DFT results

## AgRh [P4/mmm]
PBEsol results
remark: doubtful: the cell and its end members may not have kept one structure
ΔH_mix from the Fm-3m end members Rh and Ag: 342.8 meV per atom